r²SCAN+rVV10 predicts that K4NaCuO2Se (P4/mmm) has a V_zz(K) of -5.31 ×10²¹ V/m², an asymmetry parameter η of the K EFG tensor of 0.27, a modulus of the potassium nuclear quadrupole coupling e²Qq/h of 7.74 MHz, a highest nuclear quadrupole resonance frequency of potassium of 3.92 MHz, a V_zz(Na) of -3.99 ×10²¹ V/m² and an asymmetry parameter η of the Na EFG tensor of 0.00.

r²SCAN gives Ni6Ge2Si (P-62m) a V_zz(Ge) of 8.96 ×10²¹ V/m², an asymmetry parameter η of the Ge EFG tensor of 0.00, a modulus of the germanium nuclear quadrupole coupling e²Qq/h of 42.4 MHz, a highest nuclear quadrupole resonance frequency of germanium of 7.07 MHz, a V_zz(Si) of -0.14 ×10²¹ V/m² and an asymmetry parameter η of the Si EFG tensor of 0.00.